compound; system; functional; remark; result
freestanding (001)-oriented monoclinic ZrO2 (P21/c) thin film with a thickness of 6 cation layers; 2×1 cell with bare faces: 2 Dy substituted for Zr, 1 V_O, 54 Å² cell, dopant layer = 2nd cation layer from the surface; LDA on r2SCAN+rVV10 geometries; "not checked against measurements; includes a lasting rearrangement of the host"; "E_sol per Dy (bixbyite Dy2O3 → monoclinic ZrO2) -0.107 eV per Dy; doping-induced shift of the dopant-side vacuum level relative to the far-side vacuum level -0.50 eV"
unsupported 6-cation-layer slab model of the rutile (P42/mnm) TiO2 (110) surface; 2×1 cell with bare faces: 2 Dy substituted for Ti, 1 V_O, 38 Å² cell, dopant layer = 2nd cation layer from the surface; r2SCAN+rVV10; not checked against measurements; "solution energy (taking up bixbyite Dy2O3 and giving off rutile TiO2) 0.647 eV per Dy; doping-induced shift of the dopant-side vacuum level relative to the far-side vacuum level 0.26 eV"